## amorphous multicomponent oxide with In, Ga and Zn cations in a mole ratio of 1:2:1, O atom (neighbours Ga at 1.88 Å (which has 4 O), Zn at 1.98 Å (4 O), Zn at 2.04 Å (4 O), In at 2.48 Å (6 O)), melt-quench model no. 6, without defects
HSE06 ΔSCF on r²SCAN geometries results
remark: not checked against measurements; a learned potential made the glass
O 1s XPS binding energy shift vs. the mean over O atoms in the defect-free film: -0.01 eV

## Hf0.75Zr0.25O2 (polar orthorhombic Pca2₁) doped with Mg on 6.25% of the cation sublattice and charge-balanced by vacancies on 3.12% of O sites, zero stress, single Hf23Zr7Mg2O62 SQS, single domain, axis 1 ∥ long axis, axis 3 ∥ P (fluorite reference)
r²SCAN results
remark: not checked against measurements
piezoelectric modulus d33: -0.8 pm/V
piezoelectric modulus d31: -2.0 pm/V
piezoelectric modulus d32: -1.9 pm/V
piezoelectric modulus d15: -0.8 pm/V
piezoelectric modulus d24: 7.9 pm/V
d33,f piezo coefficient of a clamped thin film (c-axis direction): -1.89 pm/V

## hydroxyl-terminated monoclinic HfO2(-111) with 2.3 terminal and 2.3 bridged OH per nm², band of the antisymmetric S-O stretch of O bonded to Hf and S (one mode per cell) at the reacting site after the step OH* + MeSO3H → O3SMe* + H2O, slab model with a cell area of 1.3 nm²
r²SCAN+rVV10 results
remark: the product may have lower forms
mean bond length ⟨r⟩ of the stretching bonds: 1.478 Å
longitudinal interatomic force constant (Cartesian IFC) of the bond: 39.4 eV/Å²

## amorphous indium-zinc oxide (2:1 In:Zn), In atom (bonded to 5 O; 3.33 Å from the defect) at interstitial H (charge +1; as a hydroxyl; nearest metals Zn at 2.4 Å, In at 2.6 Å, In at 2.7 Å, In at 2.7 Å and Zn at 3.0 Å)
HSE06 on r²SCAN geometries results
remark: such values missed their lab check, which had only other elements; a learned potential made the glass; includes a lasting rearrangement of the glass
¹¹⁵In quadrupolar coupling constant C_Q: -219 MHz